{"compound": "methylated amorphous SiO2 (a model of SiOCH), with 2.8 Si-CH3 and 1.4 OH per nm²", "system": "reaction [C5H9N2]* + RuO4 → [C5H9N2]O2RuO2* at a full inhibitor layer of 1,3-dimethylimidazol-2-ylidene (bound by IMe + H* → C5H9N2*; 0.7 per nm²), 1.45 nm² cell", "method": "HSE06-D3(BJ)//r2SCAN+rVV10", "remark": "not checked against measurements; a product has no bond to the surface, and might desorb; one patch of a glass that a learned potential made; the slab may have a lower form", "reaction energy from the separated reactants to the adsorbed products [eV]": -1.85}
{"compound": "bulk ScF3", "space_group": "Pm-3m", "system": "etch reaction ScF3(s) + H(Me2amd)(g) → ScF2(Me2amd)(g) + HF(g) (Me2amd = N,N'-dimethylacetamidinate)", "method": "HSE06-D3(BJ)//r2SCAN+rVV10", "remark": "only r2SCAN+rVV10 has a lab check's verdict", "ΔE_rxn per atom removed (overall reaction) [eV]": 3.53}
{"compound": "adsorbed CH3NC on Co(0001)", "method": "r2SCAN+rVV10//rev-vdW-DF2", "remark": "the same calculation in rev-vdW-DF2 missed its lab check", "formation energy relative to CH4(g), NH3(g) and H2(g) [eV]": 2.88}
{"compound": "amorphous HfO2 with 6.7 OH/nm²", "system": "reaction C4H12NOSi* + H* → C4H13NOSi at a full inhibitor layer of bis(dimethylamino)dimethylsilane (bound by SiMe2(NMe2)2 + H* → SiC4H12N* + C2H7N; 1.7 per nm²), slab cell with a surface area of 1.19 nm²", "method": "transition-state theory on HSE06-D3(BJ)//r2SCAN+rVV10", "remark": "r2SCAN+rVV10 missed its lab check on layers' densities and losses; one patch of a glass that a learned potential made", "log10 of the site-normalised net rate (s⁻¹) at 150 °C, parallel reactions not considered": -11.7, "log10 of the site-normalised net rate (s⁻¹) at 250 °C, parallel reactions not considered": -5.9, "log10 of the site-normalised net rate (s⁻¹) at 350 °C, parallel reactions not considered": -1.9, "log10 of the site-normalised net rate (s⁻¹) at 450 °C, parallel reactions not considered": 1.0}
{"compound": "amorphous InGaZnO4 with a low mass density of 4.75 g cm⁻³", "system": "O atom (bonded to 2 Ga and 1 Zn; 2.79 Å from the defect) at an O vacancy holding one H (charge +1; as H on metal; the missing O was bonded to 2 In and 1 Ga; nearest metals Ga at 1.7 Å, In at 2.0 Å, In at 2.4 Å, Ga at 3.3 Å and Zn at 3.8 Å)", "method": "r²SCAN", "remark": "such values missed their lab check; a learned potential made the glass", "¹⁷O C_Q [MHz]": 5.44, "EFG tensor asymmetry": 0.59}
{"compound": "bare buckled-dimer Si(100)-p(2×2) surface", "system": "band of the Hf-Cl stretch of Cl bonded to Hf (mixed with the motion of the slab's own bonds; the lower in wavenumber of 2 such; one mode per cell) at the reacting site after the step HfCl4 → HfCl3* + Cl*, A_cell = 1.2 nm²", "method": "GGA-PBEsol", "remark": "the product may have lower forms", "mean bond distance of the stretching bonds [Å]": 2.373}
{"compound": "NH3 adsorbed on fluorinated hexagonal La2O3(0001), with 15.0 F per nm²", "system": "adsorbed as the whole molecule, 0.83 per square nanometre", "method": "rev-vdW-DF2//r2SCAN+rVV10", "remark": "not checked against measurements; one of several forms of this termination; the surface is metastable, as it has a lower form", "ΔE_ads (negative means binding) [eV]": -0.85}
{"compound": "Pd-doped Σ11 (113)[1-10] symmetric tilt grain boundary in fcc Cu", "system": "one Cu atom replaced by solute per 0.85 nm² of GB, 2.2 Å from the boundary plane", "method": "r²SCAN", "remark": "this method missed its lab check", "segregation energy from substitutional solution in bulk copper (negative when the solute is bound) [eV]": -0.01}
{"compound": "elementary step MoO2(NH2)Cl* → MoO2Cl* + NH2* on the Mo/N termination of β-Mo2N(001)", "method": "optB88-vdW//rev-vdW-DF2", "remark": "the same calculation in rev-vdW-DF2 missed its lab check", "E_TS − E_IS, with the adsorbed reactant as initial state [eV]": 0.90}
{"compound": "bare monoclinic WO3(001)", "system": "ordered monolayer of the phosphonic acid C4H11O3P (R-PO(OH)2 → RPO3H* + H*, R = butyl, H* on a surface anion), 3.69 molecules per nm², 2 per cell", "method": "r2SCAN+rVV10 on rev-vdW-DF2 geometries", "remark": "this kind of calculation missed its lab check; such changes were mostly too negative; protons moved, so the layer isn't quite the equation's product", "work function shift ΔΦ on coating (vacuum-level step, excluding band bending) [eV]": -1.89}
{"compound": "single Rh adatom at a B-type step on Rh(111) with Sn in every other edge site", "method": "transition-state theory on PBEsol", "remark": "the same calculation in r2SCAN+rVV10 missed its lab check on barriers; the adatom is metastable, as it's lower once it enters or rearranges the surface; the added element's arrangement is assumed", "per-path rate constant for interlayer hopping down the step at 25 °C [s⁻¹]": 0.013, "per-path rate constant for interlayer hopping down the step at 100 °C [s⁻¹]": 8.7, "per-path rate constant for interlayer hopping down the step at 250 °C [s⁻¹]": 14000, "per-path rate constant for interlayer hopping down the step at 400 °C [s⁻¹]": 880000}
{"compound": "tetragonal (P42/nmc) Hf0.5Zr0.5O2 with Gd on 6.25% of the cation sites and Ta on 6.25% of the cation sites", "system": "stress-free, one quasi-random Hf14Zr14Gd2Ta2O64 cell", "method": "r²SCAN", "remark": "the same calculation in r2SCAN+rVV10 missed its lab check; the tetragonal cell has distorted in this method", "ΔE vs. Pca2_1 [meV per formula unit]": 34.6}
{"compound": "θ-Al2O3", "system": "nitrogen incorporated on the oxygen sublattice, charge +2, spin 1/2, on the O site with 3 Al at a mean 1.83 Å, about C1 symmetry, nucleus: Al with 3 O at 1.72 to 1.75 Å and 1 N at 1.91 Å, 1.91 Å from the atom with the most spin", "method": "PBEsol on HSE06 geometries", "²⁷Al quadrupolar coupling constant [MHz]": 8.76, "net unpaired spin inside the atomic Voronoi polyhedron [electrons]": 0.004}
{"compound": "bare Ru(0001)", "system": "tetrakis(dimethylamido)hafnium adsorbed on a full inhibitor layer of butanethiol (bound by BuSH → C4H9S* + ½ H2; 5.7 per nm²), less one molecule per cell,, 1.57 nm² cell", "method": "r2SCAN+rVV10", "remark": "not checked against measurements", "molecular ΔE_ads (negative for binding) [eV]": -0.66}
{"compound": "gas-phase reaction ZrCl2(OH)2 → ZrCl(OH)2 + Cl", "method": "a collision-limit estimate on ωB97M(2)//PBE0-D3(BJ)", "remark": "not checked against measurements", "log10 of an upper bound on the high-pressure rate constant in s⁻¹ at 200 °C": -37.1, "log10 of an upper bound on the high-pressure rate constant in s⁻¹ at 300 °C": -27.8, "log10 of an upper bound on the high-pressure rate constant in s⁻¹ at 400 °C": -21.2}
{"compound": "adsorbate-free m-ZrO2(-111)", "system": "etch step CH3F(g) → CH3 (on 1 O) + F (on 1 Zr) (CH3F breaking its C-F bond), A = 1.33 nm² per surface cell", "method": "r2SCAN+rVV10", "remark": "not checked against measurements", "E_a from the adsorbed state [eV]": 1.48, "TS energy relative to separated reactants [eV]": 0.74, "activation energy of the reverse reaction [eV]": 2.68}
{"compound": "MoO2(CH3)Cl adsorbed on Mo(110)", "method": "r2SCAN+rVV10//rev-vdW-DF2", "remark": "the same calculation in rev-vdW-DF2 missed its lab check", "formation energy relative to Mo(s), CH4(g), HCl(g), H2O(g) and H2(g) [eV]": -3.90}
{"compound": "germanium (space group Fd-3m) with a substitutional indium concentration of 1.4×10²¹ atoms/cm³ (3.12 at.%)", "system": "non-SOC calculation, ordered array of neutral impurities, host at its undoped r2SCAN lattice constants, conduction band edge defined at L", "method": "HSE06 on r2SCAN geometries", "remark": "not checked against measurements", "number of delocalised holes introduced per dopant": 1}
{"compound": "cubic TaC", "space_group": "Fm-3m, #225", "system": "Cl_i migration, stable configuration: substitutional Cl on the C sublattice plus the ejected C atom", "method": "r2SCAN+rVV10 on rescaled r2SCAN geometries", "remark": "not checked against measurements; the small cell strains the interstitial, raising its energy; the small cell strains the saddle, raising its energy; a lower path may have been missed", "migration energy for three-dimensional diffusion excluding zero-point energy [eV]": 3.62, "ZPE-corrected 3D migration barrier (ZPE from r2SCAN) [eV]": 3.63}
{"compound": "β-Si3N4(0001) with 6.0 NH2 and 6.0 NH per nm²", "system": "band of the bend of NH bonded to two Si (mixed with the Si-N stretch of NH2 bonded to Si; the 3rd highest in wavenumber of 3 such; one mode per cell) at the reacting site after the step N-H* + SiMe2(NMe2)2 → N-SiMe2(NMe2)* + HNMe2, 1.5 nm² cell", "method": "GGA-PBEsol", "remark": "not checked against measurements; the product may have lower forms", "integrated IR absorption intensity per cell, polarised along the surface normal [km/mol]": 4.6}
{"compound": "gaseous W(CO)4(N2)", "system": "name: tetracarbonyl(dinitrogen)tungsten", "method": "ωB97M-V//ωB97X-D3(BJ)", "contribution of tungsten 5d atomic orbitals to the molecular orbital that loses an electron on vertical ionization [%]": 65, "contribution of oxygen 2p atomic orbitals to the molecular orbital that loses an electron on vertical ionization [%]": 18, "contribution of carbon 2p atomic orbitals to the molecular orbital that loses an electron on vertical ionization [%]": 10, "contribution of nitrogen 2p atomic orbitals to the molecular orbital that loses an electron on vertical ionization [%]": 5, "root-mean-square orbital radius r_rms of the electron removed by vertical ionization [Å]": 1.9}
{"compound": "gas-phase electron-impact dissociative ionization MoBr2(CO)2 + e⁻ → Br⁺ + MoBr(CO)2 + 2e⁻", "method": "ωB97M-V//ωB97X-D3(BJ)", "remark": "not checked against measurements; a ground state's spin is unsure", "thermochemical threshold E_th(0 K) [eV]": 15.04}
{"compound": "wurtzite AlN", "space_group": "P63mc", "system": "Ti on Al's site, charge +1, no free-carrier scattering, 1e20 defects/cm³, 300 K, relaxation-time approximation", "method": "HSE06 (partly with r2SCAN force constants) + T-matrix and Boltzmann transport", "remark": "the same calculation in r2SCAN missed its lab check on dopants that give free carriers; the defect's scattering is probably a little low", "frequency at which the cumulative κ_L reaches 50% of its total [THz]": 4.1, "cutoff phonon mean free path for 50% accumulation of κ_lat [nm]": 420}
{"compound": "the reaction WO2Cl2* + Zn* → WO2Cl* + ZnCl* on W(110)", "method": "optB88-vdW//rev-vdW-DF2", "remark": "this method puts whole depositions too far uphill; a pose with a barely broken bond is lower", "reaction energy for separately adsorbed reactants and products [eV]": -0.14}
{"compound": "a-In–Ga–Zn–O with cation ratio In:Ga:Zn = 3:1:2", "system": "Ga atom (bonded to 5 O; 2.40 Å from the defect) at an O vacancy (charge +2; the missing O was bonded to 2 In and 1 Ga; nearest metals Ga at 2.4 Å, In at 2.6 Å, Ga at 3.2 Å, In at 3.3 Å and Zn at 3.4 Å)", "method": "HSE06 on r2SCAN geometries", "remark": "such values missed their lab check; a learned potential made the glass", "⁷¹Ga NMR quadrupolar coupling parameter C_Q [MHz]": -15.2}